Within HSE06 hybrid DFT, an atomically thin sheet of ZrHfS2Se2 is found to have an E_vac − E_VBM of 6.46 eV.
Within TASK, an atomically thin sheet of Zr3HfS8 (No. 166) (3 layers) is found to have an E_vac − E_VBM of 6.91 eV.
Within BEEF-vdW, Ga4SiO8 (001) (No. 12) (7.5 Å film) is found to have an E_vac − E_VBM of 6.91 eV.
VZnO3 (010) (No. 63) (20.3 Å film) was studied in HSE06 hybrid DFT, where its E_vac − E_VBM equals 7.09 eV.
Within BEEF-vdW, an atomically thin sheet of V2CuF12 (No. 2) (1 layer) is found to have an E_vac − E_VBM of 8.49 eV.
CuNa2CsS2 (100) (No. 139) (7.4 Å film) was studied in HSE12 (remark: doubtful: the cells may differ in a second way, such as a distortion that only some of them made, so their differences needn't come from the stated change), where its E_vac − E_VBM equals 4.59 eV.
Within r2SCAN meta-GGA, Zr2N2S (11-20) (No. 164) (7.2 Å film) is found to have an E_vac − E_VBM of 4.42 eV.
Within GGA-PBEsol, the (010) surface of Li2TlCl3 (Immm) (12.8 Å film) is found to have an E_vac − E_VBM of 6.26 eV.
The (110) surface of CaScAuTe3 (P21/m) (10.9 Å film) was studied in r2SCAN meta-GGA, where its E_vac − E_VBM equals 4.64 eV.
Within GGA-PBEsol, the (11-20) surface of BaCu2Se2 (P-3m1) (6.3 Å film) is found to have an E_vac − E_VBM of 3.39 eV.
CdTl2GeS4 (100) (No. 121) (7.7 Å film) was studied in HSE06 hybrid DFT, where its E_vac − E_VBM equals 6.68 eV.
ZnCdBeTe3 (11-20) (No. 156) (8.5 Å film) was studied in HSE06 hybrid DFT, where its E_vac − E_VBM equals 5.80 eV.
Within GGA-PBEsol, hexagonal gadolinium oxysulfide (10-11) (No. 164) (8.9 Å film) is found to have an E_vac − E_VBM of 2.03 eV.
Within HSE06 hybrid DFT, HgLi2HF6 (100) (No. 12) (11.2 Å film) is found to have an E_vac − E_VBM of 8.20 eV.
Within HISS, cryolite-type sodium hexafluoroscandate (001) (4.1 Å film) is found to have an E_vac − E_VBM of 9.59 eV.
The (100) surface of TaAsO5 (P4/n) (10.0 Å film) was studied in HSE06 hybrid DFT, where its E_vac − E_VBM equals 8.77 eV.
Within HSE06 hybrid DFT, the (11-20) surface of Mg2CdZn2Se5 (R3m) (4.1 Å film) is found to have an E_vac − E_VBM of 6.37 eV.
Zn5S2SeTe2 (010) (No. 8) (8.1 Å film) was studied in r2SCAN meta-GGA, where its E_vac − E_VBM equals 5.86 eV.
AlBaLiF6 (11-20) (No. 149) (5.1 Å film) was studied in GGA-PBEsol, where its E_vac − E_VBM equals 8.08 eV.
Within WC, a film, in (010) orientation, of Ga2HgSe2 (about 9 Å thick ({11-20} on the underlying hexagonal axes), with Te for the outermost Se) is found to have an E_vac − E_VBM of 4.72 eV.
Within rVV10, an atomically thin sheet of InGeS3 (No. 162) (4 layers) is found to have an E_vac − E_VBM of 6.28 eV.
The (100) surface of Cd2SnSiAs4 (I-4) (12.0 Å film) was studied in GGA-PBEsol, where its E_vac − E_VBM equals 4.79 eV.
Within HSE06 hybrid DFT, AlGa2Sb3 (10-10) (No. 186) (7.5 Å film) is found to have an E_vac − E_VBM of 5.04 eV.
Within HSE06 hybrid DFT, Ag2SiAs2 (110) (No. 122) (14.4 Å film) is found to have an E_vac − E_VBM of 5.20 eV.